r2SCAN + T-matrix and Boltzmann transport predicts that C_Al in AlAs (uncharged, spin magnetic moment 1 μB) (remark: this method missed its lab check; leaves out scattering by the defect's spin or reorientation; the change in the bonds probably reaches beyond the atoms calculated) has a threshold defect concentration (lowering the lattice thermal conductivity at 300 K by 10%) of 8.9e+18 cm⁻³ and a threshold defect concentration (lowering the lattice thermal conductivity at 300 K by 50%) of 1.1e+20 cm⁻³. ωB97M(2) with measured sublimation enthalpies and rev-vdW-DF2's formation energy of the solid gives the reaction Al(CH3CH(CH2)CH3)3(g) + Rh(acac)(CO)2(g) → RhAl(s) + CH3CCC(CH3)O(g) + 3 CH3C(CH2)CH3(g) + 2 CO(g) + H2(g) + H2O(g) (acac: acetylacetonate) (remark: the same calculation in ωB97M-V missed its lab check) a reaction enthalpy at 298 K of 2.37 eV. LAK on r2SCAN geometries predicts that an In atom (bonded to 5 O at 2.08 to 2.20 Å) in a-InGaZnO4 (low density, 4.75 g/cc) (melt-quench model no. 1, without defects) (remark: such values missed their lab check, which had only other elements; a learned potential made the glass) has a quadrupole coupling C_Q of ¹¹⁵In of 229 MHz. HSE06 ΔSCF predicts that an O atom (bonded to 2 Si at 1.66 to 1.67 Å with an angle of 141°; 0.1 Å into the amorphous HfO2 from the interface) in a stack of (001)Si/HfO2 structure (remark: atoms' shifts narrowly missed their lab check; one small model of the interface) has a core-level O 1s binding-energy shift (relative to the mean line inside the amorphous HfO2) of 0.99 eV. transition-state theory on r2SCAN+rVV10 gives (cyclopentadienyl)tris(dimethylamido)hafnium adsorbed on a full inhibitor layer of (dimethylamino)trimethylsilane (bound by SiMe3(NMe2) → SiC5H14N* + ½ H2; 1.9 per nm²), less one molecule per cell, on bare Ru(0001) (1.57 nm² cell, gas at 10 Pa) (remark: not checked against measurements; with estimated vibrations) a log10 of the equilibrium fractional coverage by the intact molecule, ignoring reactions (250 °C) of 0.0. r2SCAN meta-GGA gives a Zn atom (neighbours O at 1.84, 1.89 and 1.96 Å; nearest metal Ga at 3.03 Å) in In-Ga-Zn oxide (amorphous, 2:1:1 metal atomic ratio) (melt-quench model no. 6, without defects) (remark: not checked against measurements; a learned potential made the glass) an initial-state Zn 1s binding-energy shift (relative to its element's mean in the defect-free film) of 0.46 eV. scalar-relativistic ωB97M-V predicts that an isolated pair of neutral Zr and Cd atoms (lowest electronic state found, head-on collision, by centre-of-mass energy) (remark: not checked against measurements) has a distance of closest approach (at 1000 eV) of 0.691 Å and a distance of closest approach (at 3000 eV) of 0.4876 Å. HSE06 on r2SCAN+rVV10 geometries gives α-PbO2-type TiO2 with 1 Al for Ti and 1 Cl for O in 16 formula units (lowest arrangement found, stress-free) (remark: the same calculation in r2SCAN+rVV10 missed its lab check; the rutile cell can't hold a distortion that may lower it; these methods wrongly put other TiO2 phases below rutile; the α-PbO2-type cell's phonons weren't tested) an energy relative to the rutile phase of 17.0 meV per formula unit.